First-principles data

compound & space group & method & result \\
\hline
CsUSeS & #160 & r²SCAN+rVV10 & mean energy of the filled selenium 4p states measured from the Fermi level -3.49 eV; 3p orbital population per S atom (occupied states) 4.7; mean energy of the filled sulfur 3p states measured from the Fermi level -4.01 eV \\
MgV$_{6}$O$_{5}$F$_{19}$ & #1 & r²SCAN+U+rVV10 & V$_{zz}$ at the Mg nucleus 0.78 ×10²¹ V/m²; quadrupole asymmetry parameter for magnesium 0.93; magnitude of the Mg quadrupole coupling constant 3.75 MHz; highest nuclear quadrupole resonance frequency of magnesium 1.00 MHz \\